optB86b-vdW on r2SCAN geometries gives Ni diffusing by the vacancy mechanism in TaB2 (space group P6/mmm) (Ta-site substitutional–vacancy pair, vacancy also on the Ta site) (remark: not checked against measurements) a solute-vacancy binding energy (positive if they attract) of -0.01 eV. r2SCAN+rVV10//rev-vdW-DF2 gives the reaction OCFO* → CO2* + F* on Cu(111) (remark: the same calculation in rev-vdW-DF2 missed its lab check) an activation barrier from the adsorbed reactant of 0.59 eV.